Simulation summary

DFT (PBEsol) gives hafnium diboride (space group P6/mmm, No. 191) (at the lattice parameters of AlB<sub>2</sub>) a C33 of 743.7 GPa, a C44 of 421.1 GPa, a Poisson's ratio ν<sub>H</sub> in the Hill approximation of 0.181, a longitudinal acoustic velocity (polycrystalline average) of 8.407 km/s, a shear sound speed (polycrystalline) of 5.249 km/s and a Debye temperature from elastic constants of 844.9 K. Experiment gives unstrained HfB2 (AlB2 type, P6/mmm) a Poisson's ratio of 0.12. Experiment gives unstrained HfB2 (P6/mmm) a Debye temperature of 550 K.